Simulation summary

Compound & System & Theory & Remark & Site-averaged initial-state O 1s CLBE shift relative to the same sites without the defect [eV] \\
\hline
non-crystalline In–Ga–Zn oxide with [In]:[Ga]:[Zn] = 4:1:1 & 12 O atoms (those within 4 Å of the defect) at an O vacancy (charge 0; the missing O was bonded to 4 In; nearest metals In at 1.8 Å, In at 2.1 Å, In at 2.2 Å, In at 2.8 Å and In at 3.5 Å) & DFT (r2SCAN) & not checked against measurements; a learned potential made the glass; includes a lasting rearrangement of the glass & -0.04 \\